HSEsol run on corundum-type Ga2O3 finished: calculated smallest direct gap = 4.711 eV; vs lab value: smallest direct gap = 5.3 eV (α (corundum))
GGA-PBEsol run on Na5BrI4 (I4/mmm) finished: calculated smallest direct gap = 3.568 eV
HSE06+D3 run on Ca2In2Se5 (P-3m1, No. 164) finished: calculated smallest direct gap = 1.034 eV
B3PW91 run on BeZn4SSe4 (R3m, No. 160) finished: calculated smallest direct gap = 3.094 eV
GGA-PBEsol run on Pb2CdS2Se (Cm, No. 8), under biaxial strain of +1% in the (001) plane finished: calculated smallest direct gap = 0.866 eV
HSE run on LiCuGa2O4 (P-6m2, No. 187) finished: calculated smallest direct gap = 3.554 eV, hole mass (harmonic mean over directions) = 3.302 m_e
BEEF-vdW run on BaYSe2F (P4/mmm), -1% biaxial strain in the (001) plane finished: calculated smallest direct gap = 2.009 eV
r²SCANh run on Al2NP (Pmn21, No. 31), under biaxial strain of +1% in the (001) plane finished: calculated smallest direct gap = 1.194 eV
PBE0 run on chalcopyrite ZnSnN2 (I-42d) finished: calculated smallest direct gap = 1.817 eV
evGW0@r²SCAN run on Al2Se5 (I4/m, No. 87) finished: calculated smallest direct gap = 2.948 eV
GGA-PBEsol run on Al3PAsSb (Cm, No. 8), [010], [001] shear strain component = +6.75% finished: calculated smallest direct gap = 0.565 eV
HSE03+SOC run on Rb4SSe (P4/mmm, No. 123), under biaxial strain of +1% in the (001) plane finished: calculated smallest direct gap = 2.488 eV, energy relative to the unstrained cell = 0.800 meV/atom, mean in-plane stress, positive in tension = 0.306 GPa